First-principles data

Compound, System, Functional, Remark, Quadrupole coupling C_Q of ¹⁷O [MHz], Field-gradient asymmetry η
non-crystalline InGaZnO4 formed by cooling at 270 kelvin per picosecond, "O atom (bonded to 2 Ga and 2 Zn; 3.63 Å from the defect) at interstitial H (charge -1; as a hydroxyl; nearest metals Zn at 2.4 Å, Zn at 2.5 Å, In at 2.7 Å, In at 2.8 Å and Ga at 3.2 Å)", r2SCAN meta-GGA, "such values missed their lab check; a learned potential made the glass; metals trap two of the electrons, and in HSE06 such forms are almost never as stable as charge +1", -3.04, 0.43